Task: estimate the PET-OMat-S (machine-learned potential) result for Ga_{Sn} (site 3 of 3) in AuCuSn2 (space group P-1, no. 2) (substitution level 1/12) (remark: doubtful).
Answer: energy of substitution 0.06 eV

Q: What does PBEsol give for Cd_{Sn} (site 2 of 3) in Ba2Rh3IrSn4 (space group P-4m2, no. 115) (substitution level 1/16)?
A: The energy of substitution is 0.81 eV.

Q: What does LDA give for Zn substituting for Ga (site 2 of 3) in Ga6AlSb7 (space group Imm2) (1 in 12) (remark: doubtful: it includes the strain energy of another functional's geometry)?
A: The energy of substitution is 0.41 eV.

Task: estimate the PBEsol result for Mo substituting for Si in SiC2N4 (space group Pn-3m) (1 in 8).
Answer: energy of substitution 3.49 eV

Q: What does PBEsol give for In_{Tl} in PdTl2F6 (space group Fm-3m, no. 225) (substitution level 1/8)?
A: The energy of substitution is 0.49 eV.

Task: estimate the r2SCAN+rVV10 result for Zn_{Fe} in Nb2Fe3Co (space group P6_3/mmc, no. 194) (substitution level 1/18) (remark: doubtful: it includes the strain energy of another functional's geometry).
Answer: energy of substitution 0.03 eV

Q: What does rMS-RPBEl give for Ta_{Nb} (14-fold site) in Nb6CP2 (space group C2/m, no. 12) (substitution level 1/18) (remark: doubtful: it includes the strain energy of another functional's geometry)?
A: The energy of substitution is 0.10 eV.

Task: estimate the HSE06 result for In substituting for Ti in CaTiGeO5 (space group C2/c) (1 in 4) (remark: doubtful: it includes the strain energy of another functional's geometry).
Answer: energy of substitution 7.79 eV

Task: estimate the HSE06 result for Pb_{Pd} in TiPd2 (space group I4/mmm, no. 139) (substitution level 1/18) (remark: doubtful: it includes the strain energy of another functional's geometry).
Answer: energy of substitution 0.49 eV

Q: What does PET-OMat-S (machine-learned potential) give for W_{Si} in orthorhombic silicon disulfide (space group Ibam, no. 72) (substitution level 1/16) (remark: doubtful: it includes the strain energy of another functional's geometry)?
A: The energy of substitution is 2.53 eV.

Task: estimate the MS1 result for Bi substituting for Sn (site 6 of 7) in Sn7Ge2Si5 (space group Imm2) (1 in 14) (remark: doubtful: it includes the strain energy of another functional's geometry).
Answer: energy of substitution 0.95 eV

Q: What does PBEsol give for Al substituting for Pt in BaPt4Ge12 (space group Im-3) (1 in 8)?
A: The energy of substitution is 1.51 eV.

Q: What does PBEsol give for Cd substituting for Ga in WCr4Ga (space group F-43m) (1 in 4)?
A: The energy of substitution is 1.20 eV.

Q: What does LDA give for Bi substituting for Se (next to 3 Mo) in NbMoS3Se (space group Cm) (1 in 6) (remark: doubtful: it includes the strain energy of another functional's geometry)?
A: The energy of substitution is 1.79 eV.

Task: estimate the HSE06 result for S_{F} (site 1 of 3) in SrMnF5 (space group C2/c, no. 15) (substitution level 1/20) (remark: not the ground state).
Answer: energy of substitution 5.00 eV

Q: What does r2SCAN+SOC give for Li_{Mg} in MgZn2S2Te (space group Imm2, no. 44) (substitution level 1/5) (remark: doubtful: it includes the strain energy of another functional's geometry)?
A: The energy of substitution is 0.60 eV.